{"compound": "F-terminated m-HfO2(-111) (18.3 F nm⁻²)", "system": "reaction Hf* + 4 F* + 2 iPrOH(g) → Hf vacancy + HfF2(OiPr)2(g) + 2 HF(g) at a top Hf atom (originally bonded to 6 F; already out on the surface, 6.3 Å from its lattice site), in a rebuilt form of the surface, 1.31 nm² cell", "method": "rev-vdW-DF2//r2SCAN+rVV10", "remark": "r2SCAN+rVV10 missed its lab check on which materials etch; the surface has many rebuilt forms, and lower ones may exist; the surface is metastable, as it has a lower form", "energy of the overall reaction per atom removed [eV]": 2.71}
{"compound": "InF3(01-12) facet", "system": "reaction In* + 3 F* + en(g) → In vacancy + InF3(en)(g) (en = ethylenediamine) at a top In atom (originally bonded to 6 F), 1.17 nm² cell", "method": "ωB97M-V//r2SCAN+rVV10", "remark": "not checked against measurements", "energy of the overall reaction per atom removed [eV]": 2.68}